Calculated properties

Crystal; System; Theory; Remark; BE(O 1s) relative to E_vac of the surface prior to adsorption (single-line experimental calibration) [eV]; O 1s CLS relative to the substrate component [eV]; O 1s initial-state shift vs. the substrate line [eV]; Final-state contribution to the O 1s core-level shift relative to the substrate peak [eV]
bare, unpassivated (-111) surface of the monoclinic polymorph of ZrO2; "surface O atom (bonded to 2 Zr, and to W of the adsorbate; 0.1 Å below the adsorbate-free surface's top heavy atom) beside the adsorbed product of the step WF5* → WF4* + F* (earlier: WF6 dissociates at its bond to F), coverage 0.75 per nm²"; r²SCAN ΔSCF on r²SCAN+rVV10 geometries; "its lab check passed, but had no case like this; the product may have lower forms"; 536.36; 1.21; 0.85; 0.36